DFT results

r2SCAN+rVV10 on rev-vdW-DF2 geometries gives an ordered monolayer of the sulfonic acid C12H26O3S (R-SO3H → RSO3* + H*, R = dodecyl, H* on a surface anion) on clean hexagonal La2O3(0001) (2.99 molecules per square nanometre, with 2 in the computational cell) (remark: not checked against measurements; includes a rearrangement of the surface) an average reaction energy per adsorbate (uncoated surface and gas as reference, negative = favourable) of -3.78 eV.
BEEF-vdW on rev-vdW-DF2 geometries predicts that an ordered monolayer of the phosphonic acid C6H6F9O3P (R-PO(OH)2 → RPO3H* + ½ H2, R = 1H,1H,2H,2H-perfluorohexyl) on bare RuAl(110) (3.19 molecules per nm², 2 per cell) (remark: not checked against measurements; r2SCAN+rVV10's magnetism here may be an artefact) has an average reaction energy per adsorbate (uncoated surface and gas as reference, negative = favourable) of -2.04 eV and a WF of the uncoated surface of 4.91 eV.
BEEF-vdW on rev-vdW-DF2 geometries predicts that an ordered monolayer of the carboxylic acid C9H18O2 (R-COOH → RCOO* + H*, R = octyl, H* on a surface anion) on clean rutile GeO2(110) (3.74 molecules per square nanometre, with 2 in the computational cell) (remark: not checked against measurements; sensitive to the slab's thickness) has an average reaction energy per adsorbate (uncoated surface and gas as reference, negative = favourable) of -1.99 eV.
optB88-vdW on rev-vdW-DF2 geometries predicts that an ordered monolayer of the alkene C8H8 (C-H* + R-CH=CH2 → C-CH2CH2R*, R = phenyl) on H-passivated diamond(111) surface, with every outermost C atom capped by one H (3.65 molecules per square nanometre, with 1 in the computational cell) (remark: not checked against measurements) has an average reaction energy per adsorbate (uncoated surface and gas as reference, negative = favourable) of -0.63 eV.
rev-vdW-DF2 gives an ordered monolayer of the amine C4H11N (R-NH2 → RNH2*, R = butyl) on clean rutile TiO2(110) (3.49 molecules per square nanometre, with 2 in the computational cell) (remark: not checked against measurements; sensitive to the slab's thickness) an average reaction energy per adsorbate (uncoated surface and gas as reference, negative = favourable) of -1.48 eV and an area-normalized reaction energy with respect to the uncoated substrate and the vapor (negative values favorable) of -5.1 eV/nm².
rev-vdW-DF2 predicts that an ordered monolayer of the silanetriol C12H28O3Si (O-H* + R-Si(OH)3 → O-Si(OH)2R* + H2O, R = dodecyl) on hydroxylated monoclinic ZrO2 (-111) with a bridging OH coverage of 4.5 per nm² (2.25 molecules per square nanometre, with 1 in the computational cell) (remark: not checked against measurements; the silanes aren't cross-linked; protons moved, so the layer isn't quite the equation's product; includes a rearrangement of the surface) has an average reaction energy per adsorbate (uncoated surface and gas as reference, negative = favourable) of -2.32 eV and an area-normalized reaction energy with respect to the uncoated substrate and the vapor (negative values favorable) of -5.2 eV/nm².
optB88-vdW on rev-vdW-DF2 geometries predicts that an ordered monolayer of the thiol C11H25NS (R-SH → RS* + ½ H2, R = 11-aminoundecyl) on clean NiAl(110) surface (3.46 molecules per square nanometre, with 2 in the computational cell) (remark: not checked against measurements) has an average reaction energy per adsorbate (uncoated surface and gas as reference, negative = favourable) of -2.49 eV.
r2SCAN+rVV10 on rev-vdW-DF2 geometries predicts that an ordered monolayer of the silanetriol C10H7F17O3Si (O-H* + R-Si(OH)3 → O-Si(OH)2R* + H2O, R = 1H,1H,2H,2H-perfluorodecyl) on hydroxylated monoclinic HfO2 (001) with a bridging OH coverage of 7.6 per nm² (2.53 molecules per square nanometre, with 2 in the computational cell) (remark: not checked against measurements; the silanes aren't cross-linked) has an average reaction energy per adsorbate (uncoated surface and gas as reference, negative = favourable) of -1.86 eV.
optB88-vdW on rev-vdW-DF2 geometries gives an ordered monolayer of the carboxylic acid C12H24O3 (R-COOH → RCOO* + ½ H2, R = 11-hydroxyundecyl) on pristine Ag(111) (3.97 molecules per square nanometre, with 2 in the computational cell) (remark: not checked against measurements) an average reaction energy per adsorbate (uncoated surface and gas as reference, negative = favourable) of -1.71 eV.
BEEF-vdW on rev-vdW-DF2 geometries predicts that an ordered monolayer of the aminosilane C14H16F17NSi (O-H* + R-SiMe2(NMe2) → O-SiMe2R* + HNMe2, R = 1H,1H,2H,2H-perfluorodecyl) on hydroxylated wurtzite ZnO(0001), with 5.6 bridging OH per nm² (2.22 molecules per square nanometre, with 2 in the computational cell) (remark: not checked against measurements; the polar slab has an unscreened field) has an average reaction energy per adsorbate (uncoated surface and gas as reference, negative = favourable) of -1.52 eV.
rev-vdW-DF2 gives an ordered monolayer of the phosphonic acid C6H7O3P (R-PO(OH)2 → RPO3* + H2, R = phenyl) on bare Au(111) (3.92 molecules per nm², 2 per cell) (remark: not checked against measurements; without the herringbone reconstruction) an average reaction energy per adsorbate (uncoated surface and gas as reference, negative = favourable) of 0.87 eV, an area-normalized reaction energy with respect to the uncoated substrate and the vapor (negative values favorable) of 3.4 eV/nm² and a WF of the uncoated surface of 5.49 eV.
optB88-vdW on rev-vdW-DF2 geometries gives an ordered monolayer of the amine C10H6F17N (R-NH2 → RNH2*, R = 1H,1H,2H,2H-perfluorodecyl) on clean α-Al2O3(1-102) surface (3.08 molecules per square nanometre, with 3 in the computational cell) (remark: not checked against measurements) an average reaction energy per adsorbate (uncoated surface and gas as reference, negative = favourable) of -2.94 eV.
r2SCAN+rVV10 on rev-vdW-DF2 geometries predicts that an ordered monolayer of the sulfonic acid C18H38O3S (R-SO3H → RSO3* + H*, R = octadecyl, H* on a surface anion) on bare tetragonal SrTiO3(001), TiO2-ended (2.2 molecules per nm², 2 per cell) (remark: not checked against measurements) has an average reaction energy per adsorbate (uncoated surface and gas as reference, negative = favourable) of -4.26 eV.
r2SCAN+rVV10 on rev-vdW-DF2 geometries predicts that an ordered monolayer of the phosphonic acid C18H39O3P (R-PO(OH)2 → RPO3H* + ½ H2, R = octadecyl) on pristine Pt(111) (3.75 molecules per square nanometre, with 1 in the computational cell) (remark: not checked against measurements) has an average reaction energy per adsorbate (uncoated surface and gas as reference, negative = favourable) of -2.55 eV and a WF of the uncoated surface of 5.84 eV.
BEEF-vdW on rev-vdW-DF2 geometries gives an ordered monolayer of the carboxylic acid C12H24O3 (R-COOH → RCOO* + ½ H2, R = 11-hydroxyundecyl) on bare Co(0001) (5.44 molecules per nm², 2 per cell) (remark: not checked against measurements) an average reaction energy per adsorbate (uncoated surface and gas as reference, negative = favourable) of -1.36 eV and a WF of the uncoated surface of 5.14 eV.
rev-vdW-DF2 predicts that an ordered monolayer of the thiol C7H8S (R-SH → RS* + H*, R = benzyl, H* on a surface anion) on clean GaN(10-10) surface (4.06 molecules per square nanometre, with 2 in the computational cell) (remark: not checked against measurements) has an average reaction energy per adsorbate (uncoated surface and gas as reference, negative = favourable) of -3.07 eV and an area-normalized reaction energy with respect to the uncoated substrate and the vapor (negative values favorable) of -12.4 eV/nm².